First-principles data

## β-Ga2O3 (C2/m), Be on Ga's site next to Si on Ga's site, charge 0, on the Ga site with 4 O at 1.84 to 1.87 Å
DFT (r2SCAN) results
Bader charge of one O atom 0.9 Å from the defect center: -1.57 e
Bader charge of one O atom 2.2 Å from the defect center: -1.42 e
q_Bader(O) at 2.3 Å from the defect centre (mean of 2 atoms, lower-valued of 2 distinct sets there): -1.50 e
net Bader charge of one oxygen atom located 2.3 Å from the center of the defect, for the higher-valued of 2 kinds of site there: -1.40 e
Bader charge of one Ga atom 2.8 Å from the defect center: 1.99 e
Bader charge of one Ga atom 2.9 Å from the defect center: 1.99 e

## clean hexagonal La₂O₃(0001), surface O atom (bonded to 3 La, and to Si of the adsorbate; 0.7 Å above the adsorbate-free surface's top heavy atom; one of 2 alike) beside reacted Si2Cl6 (split into Cl4Si2 (on La and O) and 2 × Cl (on La)), coverage = 0.83/nm2
r2SCAN on r2SCAN+rVV10 geometries results
remark: other products may be lower; a little less sure, as it converged slowly
atoms-in-molecules (AIM) charge on O with the core vacancy present and its charge counted: -0.91 e